Calculated properties

Crystal	Symmetry	System	Method	Remark	Result
Mo3Al	Pm-3n	vacancy-mediated Sc diffusion, substitutional on the Mo site, paired with V_Mo	RPBE on r²SCAN geometries	not checked against measurements; an upper bound; activation energies built on it missed their lab check	Em along [010] 3.74 eV; upper limit on the migration energy for diffusion in all three dimensions 3.86 eV; highest transition-state energy among the impurity hops, referenced to the ground-state impurity–vacancy complex 2.65 eV
the aqueous cleavage of the Ge-O bond of Ge(OGeH3)(OH)2-OGeH3 (a cluster model of GeO2) by HF2⁻	-	3 further explicit waters, etchant at 1 mol/L, associative path	ωB97M-V/SMD//B3LYP-D4	this method missed its lab check; the change with temperature is unreliable	free energy of activation ΔG_act (80 °C, max. rise from reactants or any prior minimum) 41.6 kJ mol⁻¹; per-bond log10 TST rate (rate in s⁻¹) for 1 M etchant at T = 80 °C 6.7